Simulation summary

Au2PdSn4 (#166) by PBEsol → ΔHf -0.27 eV per atom
BrCaO6Rh (#149), using the SrRhO6Br cell parameters by r²SCAN (remark: doubtful: two programs disagree under PBEsol) → conduction-band effective mass 1.82 m_e
HfLi3Zr2 (#139) by PET-OMAD-S (machine-learned potential) → wavenumber of the lowest-lying optical phonon at the Brillouin zone centre (negative if imaginary) 67.44 cm^-1
CoFePt6 (#139) by SevenNet-0 (machine-learned potential) → cell volume per atom 14.6 Å³/atom
Mo2Nb3W6 (#12), using the V3W6Mo2 cell parameters by r²SCAN → ⟨dNN⟩ 2.681 Å, Nb-site bond length averaged over the 8 nearest neighbours 2.701 Å
MgCuSSe (R3m) by vdW-DF-cx (remark: doubtful: it includes the strain energy of another functional's geometry) → ΔHf -0.68 eV per atom
Se8TaVZr2 (#2) by r2SCAN+rVV10 → N(E) within ~0.4 eV of EF 0.278 states/eV per atom, spin polarisation of the electronic states near the Fermi level 62.84 %, maximum spin magnetic moment on a single atom 1.849 Bohr magnetons
LaNa3S3 (#148) by PET-OMAD-S (machine-learned potential) → cell volume per atom 25.4 Å³/atom
Ir3Si4 (#12) by r²SCAN → mean radius of the first coordination shell around the iridium site 2.626 Å
Al5Pt2Ta (#139) by EAM (force field) (remark: doubtful: it relaxed to a cell whose proportions differ from the given one's by over 8%; without LO-TO splitting) → highest-frequency Γ mode without LO–TO splitting 300 cm^-1
Hf2TaWNi2Si6 (Cm) by MS0 (remark: doubtful: the average over energy may be far from the value at the Fermi level itself, and can even change the other way) → N(E) within ~0.4 eV of EF 0.442 states/eV per atom
Li7Mg5Ni4Ag2 (Cm), +1% biaxial strain in the (001) plane by PET-OMAD-S (machine-learned potential) → total energy per atom referenced to zero strain 0.944 meV atom⁻¹, mean in-plane normal stress in the tension-positive convention 1.008 GPa
Co2Ru2Ni3 (R3m) by SevenNet-l3i5 (machine-learned potential) → wavenumber of the lowest-lying optical phonon at the Brillouin zone centre (negative if imaginary) 44.20 cm^-1
As2SeTe2 (#166) by rVV10 → C33 41.10 GPa, C44 19.52 GPa, Poisson's ratio νH in the Hill approximation 0.248
N3Zr4 (#160), -0.8% (0001) biaxial strain by PBEsol → cell volume per atom 13.4 Å³/atom
Ca2NCl (R-3m) by TPSS (remark: doubtful) → harmonic mean of the directional hole effective masses 2.437 m_e
O4TiV (#31), using the VWO4 cell parameters by HISS (remark: doubtful) → computed Eg 2.91 eV
TaCo2B4 (Immm) by r²SCAN → bulk modulus B0 313 GPa
Co15FeNi4 (#123), P = 5 GPa by PBEsol → magnetic moment per atom 1.44 μ_B/atom
Ba2NbO6Y (#225), +0.8% (001) biaxial strain by PET-OMAD-S (machine-learned potential) → wavenumber of the lowest-lying optical phonon at the Brillouin zone centre (negative if imaginary) -89.47 cm^-1
TaNb2Cr4Mo (Pmmm) by r²SCAN → ΔHf 0.27 eV per atom
ClCu (#216), using the CuBr cell parameters by r²SCAN (remark: doubtful) → Poisson's ratio νH in the Hill approximation 0.275 [experiment: unstrained ClCu (zincblende, F-43m): Poisson's ratio = 0.396 (Hill average from single-crystal stiffnesses, ultrasonic pulse)]
Ge3HfLa2Rh4 (#115) by MACE-MPA-0 (machine-learned potential) → cell volume per atom 19.6 Å³/atom
CNZr2 (#12), using the Ti2CN cell parameters by PBEsol → N(E) within ~0.2 eV of EF 0.216 states/eV per atom